Computed values

ThCs2I2Br4 (No. 139) by HSE06 hybrid DFT (remark: doubtful: the cell and its end members may not have kept one structure) -> formation energy referenced to the Fm-3m phases of Cs2ThI6 and Cs2ThBr6 1.522 meV atom⁻¹